First-principles data

We ran r²SCAN on Zr3Ti5Co2Ag6 (I4mm) (remark: doubtful: the cells may be in different spin or electronic states, so their differences needn't come from the stated change) and found that its magnetic moment is 0.44 μB per atom.

We ran r²SCAN on a (100) slab of Sc2MnRh3 (Cmmm) (6.5 Å slab) and found that its average nearest-neighbor distance ⟨dNN⟩ is 2.668 angstrom, its distance between the top and bottom atomic planes of the slab is 4.528 angstrom and its shortest interatomic distance d_min is 2.601 angstrom.

We ran PBEsol on the (100) surface of CoNi4Al5 (C2/m) (11.7 Å film) and found that its work function φ is 4.40 eV.

When strontium-site lanthanum in SrPtPd2As (C2/m) (1 in every 6 substituted) is calculated with r²SCAN, the substitution energy is -1.05 eV.